HgLa2O4 (space group C2/m)
functional: r2SCAN shifted to the HSE06 gap
refractive index in the long-wavelength limit: 2.04
high-frequency dielectric constant: 4.18
n(589 nm): 2.10
long-wavelength birefringence: 0.135
birefringence (λ = 589 nm): 0.146
V-number: 29

PbNaK2F6 (space group P21/c)
functional: r²SCAN
average Bader volume of K: 19.7 Å³
average Bader volume of Na: 8.0 Å³
average Bader volume of Pb: 16.8 Å³
average Bader volume of F: 17.3 Å³